DFT results

| formula | symmetry | method | result |
|---|---|---|---|
| Sn3InIr4Ca2 | No. 115 | r2SCAN meta-GGA | Sn 5s electron count per atom (filled states) 1.4; centroid of the occupied Sn 5s PDOS (EF = 0) -8.15 eV; Sn 5p electron count per atom (filled states) 2.9; centroid of the occupied Sn 5p PDOS (EF = 0) -3.61 eV |
| Sr2Rh3CuAs4 | P-4m2 | r2SCAN meta-GGA | interband part of Im ε(ω) at a photon energy of 3 eV 5.9; interband part of Im ε(ω) at a photon energy of 5 eV 7.6 |